BaO4SrZn2 (Pmn2_1) | GGA-PBEsol (remark: doubtful) | harmonic mean of the directional hole effective masses 1.235 mₑ
Th4N4I3Br (I4mm) | r2SCAN+SOC | harmonic mean of the directional hole effective masses 0.623 mₑ
AlBaGaSe6Si (P1) | GGA-PBEsol (remark: doubtful) | harmonic mean of the directional hole effective masses 0.847 mₑ
Al2GaInP2Sb2 (P2) | LDA | harmonic mean of the directional hole effective masses 0.182 mₑ | maximum phonon frequency at Γ (simulation cell) 383.0 cm⁻¹ | formation energy referenced to the P2221 phases of InAlPSb and GaAlPSb 6.006 meV atom⁻¹
O6PbRaW (P312) | LDA (remark: doubtful) | harmonic mean of the directional hole effective masses 1.949 mₑ
AsITe (P3m1) | r2SCAN+D3(BJ) | harmonic mean of the directional hole effective masses 0.507 mₑ
Mg2Zn3Se3S2 (Cm) | TASK | harmonic mean of the directional hole effective masses 0.543 mₑ
Al2La2SSe3 (Pm) | AM05 (remark: doubtful) | harmonic mean of the directional hole effective masses 0.727 mₑ
In4O8Sn (C2/m) | GGA-PBEsol (remark: doubtful) | harmonic mean of the directional hole effective masses 2.917 mₑ
Cl5Cs2Mo (P4/mmm) | r²SCAN (remark: not the ground state; doubtful) | harmonic mean of the directional hole effective masses 2.343 mₑ
HgPbS3Te2Zn3 (Cm) | r2SCAN+rVV10 | harmonic mean of the directional hole effective masses 0.365 mₑ
RbLi2Sb (Amm2) | r²SCAN (remark: doubtful) | harmonic mean of the directional hole effective masses 0.448 mₑ
Ca2Cl2HgO2 (C2/m) | r2SCAN+D3(BJ) | harmonic mean of the directional hole effective masses 2.088 mₑ
Cd2HgMgS2Se2 (Pm) | r2SCAN+D4 (remark: doubtful) | harmonic mean of the directional hole effective masses 0.332 mₑ
Ba2O6PdZr (Fm-3m) | HSE (remark: doubtful) | harmonic mean of the directional hole effective masses 2.926 mₑ
AlGa3N3P (R3m) | optB88-vdW (remark: doubtful: the gap is so narrow that the bands may be inverted) | harmonic mean of the directional hole effective masses 0.350 mₑ
Mg2CdHgS2Se2 (Pmm2) | mBEEF (remark: doubtful) | harmonic mean of the directional hole effective masses 0.489 mₑ
CdGeK2Te4 (I-4) | r2SCAN+SOC | harmonic mean of the directional hole effective masses 0.646 mₑ
Cd3HgSe6Zn2 (P1) | vdW-DF-C09 | harmonic mean of the directional hole effective masses 0.135 mₑ
HgSeTe4Zn4 (I-4) | PBEsol+D3(BJ) | harmonic mean of the directional hole effective masses 0.136 mₑ
CaMgPSbSr (Cmc2_1) | LDA | harmonic mean of the directional hole effective masses 0.404 mₑ
AlLu2O6Sc (C2/m) | r²SCAN | harmonic mean of the directional hole effective masses 1.269 mₑ
F6HfSr (Fm-3m) | GGA-PBEsol (remark: doubtful) | harmonic mean of the directional hole effective masses 5.922 mₑ
BrKO2Se (P2_1/m) | GGA-PBEsol (remark: doubtful) | harmonic mean of the directional hole effective masses 0.587 mₑ
AlGaInN3 (Cm) | r²SCAN (remark: doubtful) | harmonic mean of the directional hole effective masses 0.465 mₑ
AlAs5Ga4 (I-4m2) | EV93 | harmonic mean of the directional hole effective masses 0.161 mₑ
GeMgN4Sc2 (I-42m) | GGA-PBEsol | harmonic mean of the directional hole effective masses 4.036 mₑ | shear modulus (VRH average) 49.30 GPa | Young's modulus (Voigt–Reuss–Hill average) 132.9 GPa | elastic stiffness constant C11 185.8 GPa | elastic stiffness constant C12 123.9 GPa
AgCaCoH6 (F-43m) | GGA-PBEsol | harmonic mean of the directional hole effective masses 1.351 mₑ | shear modulus (VRH average) 38.23 GPa | Young's modulus (Voigt–Reuss–Hill average) 96.92 GPa | elastic stiffness constant C11 117.6 GPa | elastic stiffness constant C12 45.50 GPa
Ga5In3P8 (P3m1) | LDA | harmonic mean of the directional hole effective masses 0.233 mₑ
BrLu3O4 (P4/mmm) | r2SCAN+D4 | harmonic mean of the directional hole effective masses 1.179 mₑ
BiPSr2Zn (P2_1/m) | GGA-PBEsol (remark: doubtful: the gap is so narrow that the bands may be inverted) | harmonic mean of the directional hole effective masses 0.065 mₑ
At2Br3Cl3Cs3I (Cm) | GGA-PBEsol (remark: doubtful) | harmonic mean of the directional hole effective masses 1.232 mₑ